According to r²SCAN+rVV10, GeBiSbS₄ (#160) has a formation energy of -0.32 eV/atom.